Q: What does GGA-PBEsol give for the point defect N_O (site 3 of 6) in Sc2ZnVO6 in P1 (on 1 of 18 sublattice sites)?
A: The substitution energy E_sub is 3.2 eV.

Task: estimate the HSE06 result for LaPt4CuGa2 in R-3m.
Answer: DOS within ~0.2 eV of EF 0.324 states/eV per atom

Q: What does GGA-PBEsol give for CsKMgSnS4 in I222?
A: The εs is 9.

Q: What does r²SCAN+D3(BJ) give for Ge3As2P in C2/m (remark: doubtful)?
A: The conduction-band effective mass is 0.41 m₀.

Task: estimate the EAM (force field) result for Mo4Pd7Pt in C2.
Answer: K0 144 GPa

Task: estimate the TASK result for Bi3Te2Se2 in C2/m.
Answer: theoretical band gap Eg 0.0 eV

Task: estimate the PET-OMat-S (machine-learned potential) result for a neutral Cr-on-Ti antisite (site 1 of 2) in AgCrTiS4 in P2 (28-atom cell, from the pure elements).
Answer: defect formation energy 2.0 eV

Task: estimate the r²SCAN+D4 result for BaSrAu6Ga4 in P6/mmm (remark: doubtful: it includes the strain energy of another functional's geometry).
Answer: enthalpy of mixing ΔH_mix from the P6/mmm end members SrAu3Ga2 and BaAu3Ga2 5.582 meV atom⁻¹

Q: What does r²SCAN+SOC give for Sc2SbSe (11-20) in P-6m2 (5.9 Å thick)?
A: The DOS within ~0.2 eV of EF is 0.516 states/eV per atom.

Task: estimate the HSE06 result for Ba7Tl12Zn2S14 in P1 (far configuration).
Answer: theoretical largest energy gap near the Fermi level 1.592 eV and theoretical energy of the lowest unoccupied state relative to the highest occupied state 1.592 eV

Q: What does GGA-PBEsol give for LaPdZnGe2 (100) in I-4m2 (8.4 Å thick)?
A: The surface formation energy is 1.4 J/m2.

Task: estimate the SevenNet-0 (machine-learned potential) result for BaCuSbTe3 in P21/m.
Answer: frequency of the lowest Γ-point optical mode (negative values denote imaginary frequencies) 29.91 cm⁻¹